First-principles data

r2SCAN+rVV10 gives orthorhombic Sr3NiAs2 in Pnma, No. 62 a nearest neighbours (Ni–As) of 2.54 Å, a nearest neighbours (Sr–Ni) of 3.00 Å and a nearest neighbours (Sr–As) of 3.07 Å. r2SCAN+rVV10 gives triclinic C16H30NiO6 in P-1, No. 2 a nearest neighbours (H–O) of 0.99 Å, a nearest neighbours (H–C) of 1.09 Å, a nearest neighbours (C–O) of 1.27 Å, a nearest neighbours (C–C) of 1.41 Å and a nearest neighbours (Ni–O) of 1.99 Å. r2SCAN+U gives Ca2BiNiO6 in P21/m a nearest neighbours (Ni–O) of 1.96 Å, a nearest neighbours (Bi–O) of 2.06 Å and a nearest neighbours (Ca–O) of 2.30 Å. r2SCAN+rVV10 gives Ba2Zr6BCl17 in I4/m a nearest neighbours (Zr–B) of 2.29 Å, a nearest neighbours (Zr–Cl) of 2.54 Å and a nearest neighbours (Ba–Cl) of 3.15 Å. r2SCAN+rVV10 gives C6H22Cl4N2Sn in P-1 a nearest neighbours (N–H) of 1.03 Å, a nearest neighbours (H–C) of 1.09 Å, a nearest neighbours (Sn–C) of 2.13 Å and a nearest neighbours (H–Cl) of 2.14 Å. r2SCAN+rVV10 gives orthorhombic Sr2InSbS5 in Cmc2_1, No. 36 a nearest neighbours (In–S) of 2.42 Å, a nearest neighbours (Sb–S) of 2.47 Å and a nearest neighbours (Sr–S) of 3.01 Å. DFT (r2SCAN) gives tetragonal Li2TcO4 in I-42d, No. 122 a nearest neighbours (Tc–O) of 1.77 Å and a nearest neighbours (Li–O) of 1.96 Å. DFT (r2SCAN) gives cubic Sr6BiO8 in Fm-3m, No. 225 a nearest neighbours (Bi–O) of 2.27 Å and a nearest neighbours (Sr–O) of 2.56 Å. DFT (r2SCAN) predicts that cubic MgCoRhAl in F-43m, No. 216 has a nearest neighbours (Co–Al) of 2.59 Å, a nearest neighbours (Mg–Co) of 2.59 Å and a nearest neighbours (Mg–Rh) of 2.59 Å. r2SCAN+rVV10 gives triclinic C18H11N3O2 in P1, No. 1 a nearest neighbours (C–H) of 1.08 Å, a nearest neighbours (C–N) of 1.15 Å, a nearest neighbours (O–N) of 1.23 Å and a nearest neighbours (C–C) of 1.35 Å. r2SCAN+rVV10 gives monoclinic C8H8Br2O in P2_1, No. 4 a nearest neighbours (H–O) of 0.98 Å, a nearest neighbours (C–H) of 1.08 Å, a nearest neighbours (C–O) of 1.36 Å, a nearest neighbours (C–C) of 1.38 Å and a nearest neighbours (C–Br) of 1.89 Å. r2SCAN+U predicts that rhombohedral Ba3Fe(BO3)3 in R-3, No. 148 has a nearest neighbours (B–O) of 1.37 Å, a nearest neighbours (Fe–O) of 2.03 Å and a nearest neighbours (Ba–O) of 2.70 Å.